A pair made of an yttrium substitutional on hafnium and copper at an interstitial site in monoclinic hafnium oxide (P2<sub>1</sub>/c, no. 14) (ground-state structure at each charge state q) was studied in DD-r2SCAN (remark: not checked against measurements), where its defect relaxation volume for q = 0 equals 10.8 Å3, its dE_f/dε for biaxial strain in the (001) plane, tension positive, q = 0 equals -264 meV/% and its slope of defect formation energy vs. axial tensile strain, uniaxial stress in the [100] direction, q = 0 equals -77 meV/%.

Hydrogen at an interstitial site in cubic scandium oxide (Ia-3, no. 206) (in the energetically most favorable arrangement on its migration route) was studied in PBEsol (remark: a rival form or path lies close; not checked against measurements), where its relaxation volume in charge state -1 with the Fermi level at the valence band maximum equals 3.3 Å3 and its Ω<sub>rel</sub> for q = -1 with E<sub>F</sub> at the conduction-band minimum equals 2.4 Å3.